GaN (gallium(III) nitride) (P63mc, #186), recoil event initiated on the gallium sublattice, wurtzite (B4), 4-fold coordinated by N, 192-atom box at 0 K, initial momentum tilted about 3° from [11-20] and 33° from the bond vector toward a neighbor, with the Ga atom 3.2 Å ahead lying 0.2 Å off the recoil axis by r2SCAN molecular dynamics (remark: not checked against measurements; the pseudopotentials are a few % off in the closest collision; from the kinematics of one head-on collision with a free atom) => minimum Xe ion energy to give the threshold recoil (for any lasting damage) 78.1 eV, minimum electron energy to give the threshold recoil (for any lasting damage) 1090 keV
AlAs (aluminum arsenide) (F-43m, #216), recoil event initiated on the arsenic sublattice, primary knock-on atom with 4 bonds to Al, initial velocity along [0.75 0.4 1], 54° from head-on with a bonded neighbor, aimed 1.4 Å wide of the As atom 3.8 Å ahead, 144-atom system at 0 K by r2SCAN molecular dynamics (remark: not checked against measurements; from the kinematics of one head-on collision with a free atom) => minimum Xe ion energy to give the threshold recoil (for any lasting damage) 17.7 eV, minimum electron energy to give the threshold recoil (for any lasting damage) 402 keV
WSe2, recoiling W atom, 2H polytype, bonded to 6 Se, 150-atom cell at 0 K, at r2SCAN+rVV10's lattice, kicked along [0.69 0.31 -1 -0.51], 31° from pointing at a bonded neighbour, on a line that passes 1.3 Å from the Se atom 2.2 Å ahead by r2SCAN molecular dynamics (remark: not checked against measurements; from the kinematics of one head-on collision with a free atom) => minimum Xe ion energy to give the threshold recoil (for any lasting damage) 26.7 eV, minimum electron energy to give the threshold recoil (for any lasting damage) 1070 keV
InGaZnO4 (IGZO), recoil event initiated on the oxygen sublattice, layered, Ga/Zn-ordered structure, axes b < a < c, bonded to 2 Ga and 2 Zn, 182-atom cell at 0 K, kicked about 3° off [010], 33° from pointing at a bonded neighbour, on a line that passes 0.2 Å from the O atom 3.3 Å ahead by r2SCAN molecular dynamics (remark: this method missed its lab check in oxides; may be off, as a trajectory didn't conserve energy well; may depend on the k-points and the cell's size; from the kinematics of one head-on collision with a free atom) => minimum Xe ion energy to give the threshold recoil (for any lasting damage) 42.3 eV, minimum electron energy to give the threshold recoil (for any lasting damage) 108 keV